Relaxed structures from a DFT study of interstitial N next to interstitial N in GaN (P63mc)

They can include metastable forms, forms that only their symmetry keeps from distorting, and reference structures, such as a clean host or a free molecule. Many lattices were held, and may come from another functional. Learned potentials proposed many of the starting structures, and made any amorphous part.

A supercell with the defect (36 Ga and 38 N atoms), relaxed in r2SCAN:
74
Lattice="-7.9599 2.7574 5.1846 7.9599 -2.7574 5.1846 4.7759 8.2721 5.1846" pbc="T T T"
N 0.267 1.766 2.062
Ga 1.786 0.873 2.653
Ga -1.156 0.709 2.799
N 6.365 -1.928 4.381
N 4.717 1.073 4.369
N 0.006 3.673 4.54
N 3.165 3.714 4.538
N -1.545 0.882 4.647
N 1.634 0.899 4.595
N -3.187 3.704 4.565
Ga 4.724 -0.798 4.797
Ga -3.186 1.837 5.137
Ga 6.345 1.796 5.178
Ga 0.054 1.855 5.21
Ga 3.18 1.887 5.188
Ga -1.566 4.61 5.164
Ga 1.581 4.613 5.188
Ga 4.78 4.584 5.178
Ga 3.178 7.354 5.169
N 6.132 -0.422 6.089
N 5.577 -0.935 7.067
N 4.245 -0.659 7.131
N -3.178 1.849 7.101
N 0.007 1.864 7.131
N 3.091 1.961 7.136
N -4.721 4.63 7.088
N -1.532 4.619 7.098
N 4.792 4.569 7.13
N 7.966 4.564 7.134
N 1.573 4.653 7.133
N 3.241 7.304 7.142
N 6.395 7.332 7.144
N -0.005 7.378 7.142
N 6.343 1.838 7.163
Ga -3.138 3.738 7.648
Ga -1.571 0.89 7.667
Ga 7.972 6.398 7.717
Ga 1.562 0.931 7.79
Ga 7.975 0.87 7.778
Ga 4.651 1.136 7.838
Ga 0.019 3.688 7.79
Ga 6.38 3.672 7.783
Ga 9.538 3.655 7.794
Ga 3.15 3.764 7.784
Ga -4.781 6.44 7.774
Ga -1.588 6.426 7.782
Ga 4.832 6.374 7.778
Ga 1.592 6.473 7.782
Ga -0.167 9.157 7.86
N 1.577 0.919 9.732
N 0.011 3.674 9.727
N 3.183 3.702 9.728
N 6.379 3.692 9.732
N 9.538 3.68 9.742
N -1.59 6.419 9.732
N 1.589 6.436 9.724
N 4.791 6.423 9.727
N 7.935 6.431 9.677
N -3.185 9.179 9.747
N -0.022 9.169 9.781
Ga -0.048 1.826 10.435
Ga 3.146 1.86 10.356
Ga 1.577 4.596 10.371
Ga 4.782 4.589 10.382
Ga 7.968 4.618 10.373
Ga -0.007 7.323 10.379
Ga 3.186 7.29 10.396
Ga 6.373 7.343 10.405
Ga -1.61 10.124 10.387
N 1.58 4.59 12.321
N 4.78 4.589 12.331
N 3.154 7.302 12.312
N 6.271 7.359 12.344
Ga 4.728 6.419 12.987

A supercell with the defect (36 Ga and 38 N atoms), relaxed in HSE06:
74
Lattice="-7.9599 2.7574 5.1846 7.9599 -2.7574 5.1846 4.7759 8.2721 5.1846" pbc="T T T"
N 0.257 1.769 2.062
Ga 1.777 0.878 2.649
Ga -1.16 0.709 2.799
N 6.372 -1.931 4.373
N 4.722 1.07 4.37
N 0.007 3.675 4.542
N 3.166 3.712 4.54
N -1.544 0.883 4.645
N 1.634 0.901 4.592
N -3.187 3.71 4.572
Ga 4.737 -0.802 4.771
Ga -3.187 1.839 5.137
Ga 6.345 1.804 5.175
Ga 0.055 1.856 5.209
Ga 3.182 1.884 5.187
Ga -1.564 4.612 5.166
Ga 1.582 4.613 5.188
Ga 4.779 4.586 5.178
Ga 3.181 7.354 5.165
N 6.11 -0.45 6.093
N 5.563 -0.95 7.07
N -3.177 1.849 7.104
N 0.009 1.864 7.129
N 3.094 1.96 7.137
N -4.725 4.631 7.092
N -1.534 4.62 7.1
N 4.792 4.569 7.132
N 7.965 4.565 7.136
N 1.573 4.651 7.135
N 3.243 7.304 7.142
N 6.394 7.334 7.146
N -0.004 7.38 7.143
N 4.252 -0.659 7.17
N 6.34 1.833 7.16
Ga -3.14 3.742 7.646
Ga -1.568 0.887 7.663
Ga 7.969 6.399 7.715
Ga 1.563 0.933 7.79
Ga 7.974 0.872 7.779
Ga 4.65 1.136 7.843
Ga 0.017 3.687 7.789
Ga 6.38 3.669 7.782
Ga 9.539 3.656 7.792
Ga 3.149 3.761 7.782
Ga -4.78 6.441 7.774
Ga -1.587 6.428 7.781
Ga 4.833 6.372 7.777
Ga 1.594 6.472 7.78
Ga -0.169 9.157 7.863
N 1.578 0.92 9.734
N 0.007 3.674 9.73
N 3.182 3.703 9.729
N 6.381 3.694 9.732
N 9.54 3.681 9.742
N -1.589 6.423 9.732
N 1.589 6.436 9.724
N 4.794 6.424 9.727
N 7.943 6.436 9.68
N -3.184 9.178 9.745
N -0.024 9.17 9.786
Ga -0.052 1.827 10.431
Ga 3.146 1.863 10.359
Ga 1.577 4.596 10.371
Ga 4.783 4.59 10.38
Ga 7.97 4.62 10.372
Ga -0.006 7.325 10.379
Ga 3.187 7.29 10.393
Ga 6.377 7.347 10.404
Ga -1.611 10.125 10.387
N 1.579 4.591 12.322
N 4.78 4.589 12.33
N 3.155 7.3 12.307
N 6.271 7.359 12.345
Ga 4.729 6.42 12.983

A supercell with the defect (36 Ga and 38 N atoms), relaxed in PBEsol:
74
Lattice="-7.9599 2.7574 5.1846 7.9599 -2.7574 5.1846 4.7759 8.2721 5.1846" pbc="T T T"
N 0.263 1.765 2.06
Ga 1.783 0.874 2.653
Ga -1.161 0.708 2.8
N 6.369 -1.93 4.376
N 4.718 1.078 4.364
N 0.006 3.673 4.54
N 3.165 3.714 4.539
N -1.545 0.882 4.649
N 1.635 0.9 4.595
N -3.187 3.708 4.569
Ga 4.728 -0.796 4.78
Ga -3.188 1.838 5.135
Ga 6.344 1.794 5.178
Ga 0.054 1.854 5.209
Ga 3.181 1.886 5.188
Ga -1.564 4.611 5.165
Ga 1.581 4.613 5.188
Ga 4.78 4.584 5.179
Ga 3.179 7.354 5.17
N 6.128 -0.424 6.08
N 5.574 -0.942 7.065
N -3.178 1.85 7.101
N 0.008 1.864 7.13
N 3.091 1.962 7.135
N -4.725 4.632 7.088
N -1.531 4.619 7.098
N 4.793 4.568 7.131
N 7.966 4.563 7.135
N 1.572 4.652 7.133
N 3.241 7.301 7.142
N 6.395 7.333 7.145
N -0.005 7.379 7.143
N 4.251 -0.659 7.152
N 6.341 1.832 7.161
Ga -3.139 3.742 7.643
Ga -1.57 0.889 7.663
Ga 7.971 6.398 7.716
Ga 1.562 0.932 7.79
Ga 7.973 0.869 7.778
Ga 4.65 1.14 7.842
Ga 0.019 3.688 7.79
Ga 6.38 3.67 7.784
Ga 9.538 3.654 7.795
Ga 3.149 3.765 7.784
Ga -4.781 6.441 7.775
Ga -1.587 6.426 7.784
Ga 4.833 6.373 7.779
Ga 1.592 6.472 7.782
Ga -0.166 9.156 7.865
N 1.578 0.919 9.731
N 0.012 3.674 9.727
N 3.183 3.703 9.728
N 6.38 3.693 9.732
N 9.539 3.681 9.743
N -1.59 6.418 9.733
N 1.589 6.436 9.724
N 4.792 6.424 9.729
N 7.937 6.432 9.679
N -3.185 9.179 9.746
N -0.025 9.168 9.786
Ga -0.048 1.827 10.434
Ga 3.144 1.862 10.357
Ga 1.577 4.596 10.371
Ga 4.782 4.589 10.382
Ga 7.969 4.619 10.374
Ga -0.008 7.322 10.381
Ga 3.186 7.289 10.396
Ga 6.375 7.345 10.406
Ga -1.612 10.124 10.388
N 1.578 4.589 12.321
N 4.78 4.589 12.331
N 3.154 7.3 12.311
N 6.273 7.359 12.345
Ga 4.729 6.42 12.986

A supercell with the defect (36 Ga and 38 N atoms), relaxed in RPBE:
74
Lattice="-7.9599 2.7574 5.1846 7.9599 -2.7574 5.1846 4.7759 8.2721 5.1846" pbc="T T T"
N 0.277 1.76 2.06
Ga 1.796 0.867 2.658
Ga -1.151 0.705 2.804
N 6.362 -1.921 4.39
N 4.716 1.081 4.366
N 0.006 3.671 4.537
N 3.163 3.716 4.537
N 1.635 0.896 4.599
N -3.186 3.701 4.562
N -1.546 0.882 4.652
Ga 4.711 -0.792 4.805
Ga -3.186 1.836 5.134
Ga 6.346 1.795 5.178
Ga 0.055 1.855 5.211
Ga 3.18 1.889 5.189
Ga -1.565 4.608 5.16
Ga 1.579 4.613 5.188
Ga 4.779 4.584 5.177
Ga 3.177 7.358 5.173
N 6.145 -0.402 6.095
N 5.578 -0.933 7.071
N 4.236 -0.66 7.111
N -3.178 1.85 7.1
N 0.006 1.865 7.133
N 3.086 1.965 7.134
N -4.719 4.631 7.084
N -1.527 4.618 7.095
N 4.792 4.567 7.129
N 7.967 4.562 7.133
N 1.571 4.655 7.132
N 3.238 7.303 7.142
N 6.395 7.33 7.144
N -0.005 7.378 7.142
N 6.344 1.84 7.164
Ga -3.133 3.738 7.643
Ga -1.573 0.893 7.671
Ga 7.973 6.396 7.715
Ga 1.562 0.929 7.787
Ga 7.972 0.865 7.773
Ga 4.649 1.141 7.835
Ga 0.021 3.688 7.791
Ga 6.38 3.674 7.785
Ga 9.537 3.653 7.797
Ga 3.148 3.769 7.785
Ga -4.782 6.439 7.774
Ga -1.588 6.425 7.782
Ga 4.832 6.372 7.778
Ga 1.592 6.475 7.782
Ga -0.168 9.154 7.862
N 1.581 0.915 9.727
N 0.015 3.673 9.726
N 3.184 3.702 9.728
N 6.378 3.692 9.733
N 9.538 3.682 9.744
N -1.59 6.418 9.732
N 1.589 6.436 9.724
N 4.788 6.423 9.727
N 7.929 6.427 9.675
N -3.186 9.18 9.749
N -0.021 9.168 9.782
Ga -0.036 1.822 10.432
Ga 3.147 1.86 10.353
Ga 1.578 4.596 10.371
Ga 4.782 4.588 10.383
Ga 7.967 4.618 10.375
Ga -0.007 7.321 10.379
Ga 3.185 7.289 10.399
Ga 6.371 7.34 10.406
Ga -1.61 10.123 10.387
N 1.578 4.589 12.321
N 4.78 4.589 12.332
N 3.151 7.302 12.316
N 6.267 7.357 12.345
Ga 4.725 6.418 12.99
